Compound; System; Functional; Remark; Result
vapor-phase oxidative addition (OA) step CoCl2 + CH4 → CoH(CH3)Cl2; -; transition-state theory with Eckart tunneling on CCSD(T)//ωB97X-D3(BJ); "the same calculation in ωB97M-V missed its lab check on rates; a large T1 diagnostic; needs a change of spin, so may be far slower; may be far slower at low pressure; its basis overbinds saddles with such heavy atoms, so the barrier is probably too low"; "log10 reaction rate constant at 100 °C in the infinite-pressure limit (spin-doublet route, k in cm³ molecule⁻¹ s⁻¹) -36.6; log10 reaction rate constant at 200 °C in the infinite-pressure limit (spin-doublet route, k in cm³ molecule⁻¹ s⁻¹) -31.4; log10 reaction rate constant at 300 °C in the infinite-pressure limit (spin-doublet route, k in cm³ molecule⁻¹ s⁻¹) -27.9; log10 reaction rate constant at 400 °C in the infinite-pressure limit (spin-doublet route, k in cm³ molecule⁻¹ s⁻¹) -25.4"
ring C–H scission of adsorbed ethylcyclopentadiene to adsorbed EtCp and H on the (100) face of Rh; EtCpH: 1-ethylcyclopentadiene; harmonic transition-state theory on r2SCAN+rVV10//rev-vdW-DF2; the same calculation in rev-vdW-DF2 missed its lab check on barriers; "log10 of the forward rate coefficient in s⁻¹ at 200 °C 13.0; log10 of the forward rate coefficient in s⁻¹ at 300 °C 13.1; log10 of the forward rate coefficient in s⁻¹ at 400 °C 13.1; log10 of the reverse reaction rate per site in s⁻¹ at unit coverages and 300 °C 3.8; log10 of the reaction probability per gas-surface collision at 300 °C 0.0"
H penetration into Ti(0001); 1.9 H atoms/nm², from its most stable site on the surface to that up to 2.15 Å deep, no tunneling; BEEF-vdW + harmonic transition-state theory on rescaled rev-vdW-DF2 geometries and vibrations; "the same calculation in rev-vdW-DF2 missed its lab check; magnetic, but relaxed without spin"; "log₁₀ rate constant (s⁻¹) at 200 °C 1.9; log₁₀ rate constant (s⁻¹) at 300 °C 3.9; log₁₀ rate constant (s⁻¹) at 400 °C 5.3"
amorphous SiOₓ with x = 1.5 (modelled as Si44O66); reaction Si-O + HCl → Si-Cl + H-O of one molecule with one Si-O bond, lowest found in a search over such bonds; PBE0-D3(BJ) on r2SCAN+rVV10 geometries; "barely checked against measurements; the glass is a bond-switching model; probably about 0.2 eV too low, to judge by coupled cluster on molecules"; E_TS (vs. free gas + empty glass) 0.23 eV